r²SCAN gives NpRh2Ge2 [I4/mmm] ([001] axis strained uniaxially by +4.5%) a density of states N(E) averaged over approximately EF ± 0.2 eV of 0.459 states/eV per atom, a spin polarization near EF of 10.01 %, a largest atomic spin magnetic moment of 4.000 μB, an energy relative to the unstrained structure of 13.93 meV/atom and a uniaxial stress (tension positive) of 5.262 GPa.

HSE03 gives Pb2TaO4 [I4/mmm] a density of states N(E) averaged over approximately EF ± 0.2 eV of 0.356 states/eV per atom.

HISS+SOC predicts that V2CSb [P6_3/mmc] (+4.5% (0001) biaxial strain, out-of-plane dimension fixed) has a density of states N(E) averaged over approximately EF ± 0.2 eV of 0.424 states/eV per atom.

r²SCAN gives IrRhPb4 [P4/mmm] a density of states N(E) averaged over approximately EF ± 0.2 eV of 0.428 states/eV per atom.

vdW-DF3-opt2 predicts that Ge [R-3m] has a density of states N(E) averaged over approximately EF ± 0.2 eV of 0.485 states/eV per atom and an average Fermi velocity of 13.94 10⁵ m/s.

HSE06 predicts that YbPd3B [Pm-3m] has a density of states N(E) averaged over approximately EF ± 0.2 eV of 0.659 states/eV per atom.

LDA gives Ta2V3W [R-3m] (+2% (11-20) biaxial strain, out-of-plane dimension fixed) (remark: doubtful: the average over energy may be far from the value at the Fermi level itself, and can even change the other way) a density of states N(E) averaged over approximately EF ± 0.2 eV of 0.580 states/eV per atom.

LDA predicts that Cd6SnSiNF [F-43m] (on the lattice of Ca6SnSiNF) (remark: doubtful) has a density of states N(E) averaged over approximately EF ± 0.2 eV of 0.412 states/eV per atom.